DFT results

- tetragonal RuBi$_{4}$Br$_{2}$ in I4/m: vdW-DF-cx (remark: doubtful: the cell's symmetry or starting geometry may have kept it from a lower structure) average electron effective mass 0.58 m₀
- monoclinic CoI$_{3}$ in C2/m: r2SCAN+rVV10 theoretical E$_{g}$ 0.86 eV
- monoclinic ordered Sr$_{0.2}$Ba$_{0.8}$O in C2/m: r²SCAN (remark: doubtful: it includes the strain energy of another functional's geometry) enthalpy of formation -2.73 eV/atom
- tetragonal TiFe$_{2}$In in P4/mmm, all spins aligned parallel: PBEsol average volume per atom 13.5 Å^3/atom